compound  symmetry  system  functional  remark  κ_L at 300 K with 1 × 10²¹ defects/cm³ [W/(m K)]
3C-SiC  F-43m, No. 216  Mn interstitial, net charge: +2, unpaired electrons: 5, free-carrier scattering omitted  r²SCAN + T-matrix and Boltzmann transport  this method missed its lab check on dopants that give free carriers; the defect's scattering is probably a little low; leaves out scattering by the defect's spin or reorientation; may not be converged in the phonon mesh; rough, as it's largely extrapolated to long waves  91.8